- GaN, nitrogen–boron defect pair (N<sub>i</sub>–B<sub>Ga</sub>), charge +1, spin 1, about Cs symmetry, nucleus: Ga with 4 N at 1.89 to 2.12 Å, 2.12 Å from the atom with the most spin: DD-PBE0 on HSE06 geometries (remark: the isotropic part lacks core polarization) isotropic hyperfine parameter a(⁶⁹Ga) 4.25 MHz, dipolar hyperfine coupling T(⁶⁹Ga) (A∥ = A<sub>iso</sub> + 2T) 3.64 MHz
- beta-Ga<sub>2</sub>O<sub>3</sub> [C2/m], hydrogen–nitrogen defect pair (H<sub>i</sub>–N<sub>O</sub>), charge +1, spin 1/2, on the O site with 3 Ga at a mean 1.87 Å, about C1 symmetry, nucleus: Ga with 5 O at 1.95 to 2.11 Å and 1 N at 1.96 Å, 1.96 Å from the atom with the most spin: r2SCAN on HSE06 geometries (remark: this charge is never the stable one; the isotropic part lacks core polarization; in a test radical the isotropic part was over 25% off the all-electron value) isotropic hyperfine parameter a(⁶⁹Ga) -111 MHz, dipolar hyperfine coupling T(⁶⁹Ga) (A∥ = A<sub>iso</sub> + 2T) 1.99 MHz
- InGaZnO<sub>4</sub> [P2/m], vacancy–tin defect pair (Va<sub>Zn</sub>–Sn<sub>In</sub>), Ga and Zn ordered in rows, charge 0, spin 1/2, on the In site with 6 O at a mean 2.19 Å, about C1 symmetry, nucleus: Ga with 4 O at 1.82 to 1.89 Å, 2.41 Å from the atom with the most spin: r2SCAN on HSE06 geometries (remark: this charge is never the stable one; the isotropic part lacks core polarization; in a test radical the isotropic part was over 25% off the all-electron value) isotropic hyperfine parameter a(⁶⁹Ga) -54.3 MHz, dipolar hyperfine coupling T(⁶⁹Ga) (A∥ = A<sub>iso</sub> + 2T) 0.96 MHz